First-principles data

Q: What does hybrid DFT (HSE06) give for neutral Ni on the Rh site in NiRh4 (space group I4/m, tetragonal) (Rh-rich limit, 30-atom supercell) (remark: doubtful: it includes the strain energy of another functional's geometry)?
A: The formation energy is 0.0 eV.

Q: What does hybrid DFT (HSE06) give for a Pt dopant on a Pd site (site 1 of 4) in Pd9Hf2La (space group P4/mmm, tetragonal) (site fraction 1/18) (remark: doubtful: it includes the strain energy of another functional's geometry)?
A: The substitution energy is -0.1 eV.

Q: What does DFT (r2SCAN) give for PtPd7W (space group Imm2, orthorhombic)?
A: The density of states within about 0.4 eV of the Fermi level is 0.751 states/eV per atom and the energy of mixing from WPt8 and WPd8 in the I4/mmm structure is -8.148 meV/atom.

Q: What does DFT (r2SCAN) give for a Sn dopant on a Pb site (next to 5 S and 1 Se) in Pb3S2Se (space group P4/mmm, tetragonal) (site fraction 1/12)?
A: The substitution energy is 0.5 eV.

Q: What does DFT-PBEsol give for a neutral As self-interstitial in Ti4As3 (space group I-43d, cubic) (28-atom host supercell)?
A: The density of states within about 0.4 eV of the Fermi level is 0.737 states/eV per atom.

Task: estimate the DFT (r2SCAN) result for a Br dopant on a Se site in chalcopyrite copper aluminum diselenide (site fraction 1/16).
Answer: substitution energy 2.0 eV

Task: estimate the WC result for a 2D form of ZrS2Br2.
Answer: ionization potential 6.2 eV

Q: What does hybrid DFT (HSE06) give for ZnHg2Cd2Se5 (space group I-4m2, tetragonal)?
A: The volume is 28 Å³/atom.

Q: What does WC give for Bi3Ag4Mg4Sb (space group I4mm, tetragonal) (remark: doubtful: it includes the strain energy of another functional's geometry)?
A: The formation energy is -0.2 eV/atom.

Q: What does DFT-PBEsol give for the (11-20) surface of Cd5S3Te2 (space group R3m) (6.4 Å film)?
A: The ionization potential is 5.6 eV.

Task: estimate the SOGGA result for Ta2MnF12 (space group P-1, triclinic).
Answer: largest spin moment on one atom 4.563 μB

Q: What does DFT (r2SCAN) give for MnCrNb2 (space group Fm-3m, cubic)?
A: The lattice constant a is 6.131 Å, the density is 8.437 g/cm³, the mean distance to the nearest neighbour is 2.655 Å and the shortest distance between two atoms is 2.655 Å.

Task: estimate the AM05 result for a Re dopant on a Sn site in L12 SnNi3 (space group Pm-3m, cubic) (site fraction 1/8).
Answer: density of states within about 0.4 eV of the Fermi level 0.681 states/eV per atom

Q: What does DFT-PBEsol give for ZnCaBa(1 1 0) (space group P4/nmm, tetragonal) (t_film = 8.1 Å)?
A: The surface energy is 0.5 J/m2.

Task: estimate the PET-OMAD-S (machine-learned potential) result for Cu6Pt (space group R-3, rhombohedral).
Answer: elastic constant C44 38.80 GPa, Poisson's ratio (Hill average) 0.366, longitudinal speed of sound in a polycrystal 4.433 km/s, transverse speed of sound in a polycrystal 2.039 km/s and elastic Debye temperature 299.3 K

Task: estimate the DFT (LDA) result for a neutral Rh monovacancy in PtRh2 (space group I4/mmm, tetragonal) (Pt-rich limit, 27-atom supercell) (remark: doubtful: it includes the strain energy of another functional's geometry).
Answer: formation energy 2.3 eV